Within transition-state theory on r2SCAN+rVV10, RuO4 adsorbed on a full inhibitor layer of trichloro(propyl)silane (bound by Si(nPr)Cl3 + H* → SiC3H7Cl2* + HCl; 2.6 per nm²) on a-Si3N4 with 4.3 NH2/nm² and 4.3 NH/nm² (1.16 nm² cell) (remark: not checked against measurements; one patch of a glass that a learned potential made; the slab has a lower form; with estimated vibrations) is found to have an Arrhenius desorption activation energy of the intact molecule at 250 °C of 0.34 eV, a log10(ν_des / s⁻¹) for desorption of the intact molecule at 250 °C of 15.4, a log10(k_des/s⁻¹) for molecular desorption at 150 °C of 11.3, a log10(k_des/s⁻¹) for molecular desorption at 250 °C of 12.1 and a log10(k_des/s⁻¹) for molecular desorption at 350 °C of 12.7. Mo(CO)6 adsorbed on a full inhibitor layer of isopropanol (bound by iPrOH + OH* → C3H7O* + H2O; 3.6 per nm²), less one molecule per cell, on amorphous Al2O3 with 7.2 OH/nm² (1.11 nm² cell) was studied in transition-state theory on r2SCAN+rVV10 (remark: not checked against measurements; one patch of a glass that a learned potential made; the slab has a lower form; with estimated vibrations), where its Arrhenius desorption activation energy of the intact molecule at 250 °C equals 0.58 eV, its log10(ν_des / s⁻¹) for desorption of the intact molecule at 250 °C equals 16.4, its log10(k_des/s⁻¹) for molecular desorption at 150 °C equals 9.4, its log10(k_des/s⁻¹) for molecular desorption at 250 °C equals 10.8 and its log10(k_des/s⁻¹) for molecular desorption at 350 °C equals 11.7. (cyclopentadienyl)tris(dimethylamido)hafnium adsorbed on a full inhibitor layer of hexafluoroacetylacetone (enol) (bound by Hhfac → C5HO2F6* + ½ H2; 2.0 per nm²) on clean W(110) (1.48 nm² cell) was studied in transition-state theory on r2SCAN+rVV10 (remark: not checked against measurements; with estimated vibrations), where its Arrhenius desorption activation energy of the intact molecule at 250 °C equals 0.95 eV, its log10(ν_des / s⁻¹) for desorption of the intact molecule at 250 °C equals 19.1, its log10(k_des/s⁻¹) for molecular desorption at 150 °C equals 7.8, its log10(k_des/s⁻¹) for molecular desorption at 250 °C equals 10.0 and its log10(k_des/s⁻¹) for molecular desorption at 350 °C equals 11.4. Trimethylindium adsorbed on a full inhibitor layer of (dimethylamino)trimethylsilane (bound by SiMe3(NMe2) + H* → SiC3H9* + C2H7N; 2.8 per nm²) on amorphous SiO2 with 4.1 OH per nm² (1.45 nm² cell) was studied in transition-state theory on ωB97M-V//r2SCAN+rVV10 (remark: not checked against measurements; one patch of a glass that a learned potential made; the slab has a lower form; with estimated vibrations), where its Arrhenius desorption activation energy of the intact molecule at 250 °C equals 0.59 eV, its log10(k_des/s⁻¹) for molecular desorption at 150 °C equals 9.2, its log10(k_des/s⁻¹) for molecular desorption at 250 °C equals 10.6 and its log10(k_des/s⁻¹) for molecular desorption at 350 °C equals 11.5. Within transition-state theory on r2SCAN+rVV10, triisobutylaluminium adsorbed on bare Ru(0001) (1.57 nm² cell) is found to have an Arrhenius desorption activation energy of the intact molecule at 250 °C of 3.29 eV, a log10(ν_des / s⁻¹) for desorption of the intact molecule at 250 °C of 20.2, a log10(k_des/s⁻¹) for molecular desorption at 150 °C of -18.9, a log10(k_des/s⁻¹) for molecular desorption at 250 °C of -11.4, a log10(k_des/s⁻¹) for molecular desorption at 350 °C of -6.4 and a log10(k_des/s⁻¹) for molecular desorption at 450 °C of -2.7.